Simulation summary

silver hexafluorotitanate (P42/mnm), free carriers (electrons) | HSE06 + spin-orbit coupling (remark: The electrons are so heavy that they may hop rather than move in bands, which the calculation assumes) | Seebeck coefficient S at T = 900 K and doping concentration 1e+18 cm⁻³ -838 μV K⁻¹ | Seebeck coefficient S at T = 900 K and doping concentration 1e+19 cm⁻³ -640 μV K⁻¹ | Seebeck coefficient S at T = 900 K and doping concentration 1e+20 cm⁻³ -441 μV K⁻¹ | Seebeck coefficient S at T = 900 K and doping concentration 1e+21 cm⁻³ -244 μV K⁻¹
CaSnO3 (Cmcm), holes | r2SCAN + spin-orbit coupling | Seebeck coefficient S at T = 900 K and doping concentration 1e+18 cm⁻³ 894 μV K⁻¹ | Seebeck coefficient S at T = 900 K and doping concentration 1e+19 cm⁻³ 696 μV K⁻¹ | Seebeck coefficient S at T = 900 K and doping concentration 1e+20 cm⁻³ 498 μV K⁻¹ | Seebeck coefficient S at T = 900 K and doping concentration 1e+21 cm⁻³ 299 μV K⁻¹
Y3MgAlS7 (P63), free carriers (electrons) | r2SCAN + spin-orbit coupling | Seebeck coefficient S at T = 900 K and doping concentration 1e+18 cm⁻³ -745 μV K⁻¹ | Seebeck coefficient S at T = 900 K and doping concentration 1e+19 cm⁻³ -547 μV K⁻¹ | Seebeck coefficient S at T = 900 K and doping concentration 1e+20 cm⁻³ -349 μV K⁻¹ | Seebeck coefficient S at T = 900 K and doping concentration 1e+21 cm⁻³ -152 μV K⁻¹
Sr2AgO2F (R-3m), p-type carriers | HSE06 + spin-orbit coupling | Seebeck coefficient S at T = 900 K and doping concentration 1e+18 cm⁻³ 827 μV K⁻¹ | Seebeck coefficient S at T = 900 K and doping concentration 1e+19 cm⁻³ 629 μV K⁻¹ | Seebeck coefficient S at T = 900 K and doping concentration 1e+20 cm⁻³ 430 μV K⁻¹ | Seebeck coefficient S at T = 900 K and doping concentration 1e+21 cm⁻³ 228 μV K⁻¹